Computed values

r²SCAN-D4//ωB97X-D3(BJ) gives the gas-phase dissociative ionization e⁻ + IrCp(OH2) → IrCp + H2O⁺ + 2 e⁻ (remark: not checked against measurements; a ground state's spin is unsure) a thermochemical onset at 0 K of 13.29 eV. CCSD(T)//ωB97X-D3(BJ) predicts that the gas-phase dissociative ionization e⁻ + PH2Ph → PH2 + Ph⁺ + 2 e⁻ (remark: not checked against measurements) has a thermochemical onset at 0 K of 11.74 eV. B2GP-PLYP-D3(BJ)//ωB97X-D3(BJ) gives the appearance of Br⁺ from gaseous TeBr4 under electron impact (co-products: TeBr3 + 2 e⁻) (remark: not checked against measurements) a thermochemical onset at 0 K of 13.49 eV. ωB97M-V//ωB97X-D3(BJ) gives the gas-phase dissociative ionization e⁻ + Nb(NEt2) → Nb⁺ + NEt2 + 2 e⁻ (remark: not checked against measurements; unsure, as CCSD(T) disagrees; an atom's spin-orbit lowering may be too small) a thermochemical onset at 0 K of 9.87 eV. PBE0-D3(BJ)//ωB97X-D3(BJ) gives the appearance of H⁺ from gaseous NSi2H6 under electron impact (co-products: SiH3NSiH2 + 2 e⁻) (parent molecule: disilylaminyl radical) (remark: not checked against measurements) a thermochemical onset at 0 K of 15.42 eV. PBE0-D3(BJ)//ωB97X-D3(BJ) predicts that the gas-phase ion-pair formation e⁻ + 1-C4H8 → CH3CHCHCH2⁺ + H⁻ + e⁻ (parent molecule: 1-butene) (remark: not checked against measurements) has a thermochemical onset at 0 K of 10.21 eV. r²SCAN-D4//ωB97X-D3(BJ) gives dissociative electron capture by TiF yielding Ti⁻ + F in the gas phase (remark: not checked against measurements) a thermochemical onset at 0 K of 5.74 eV. CCSD(T)//ωB97X-D3(BJ) gives the gas-phase dissociative ionization e⁻ + Al(nBu)Cl2 → Al(nBu)Cl + Cl⁺ + 2 e⁻ (remark: not checked against measurements) a thermochemical onset at 0 K of 18.03 eV.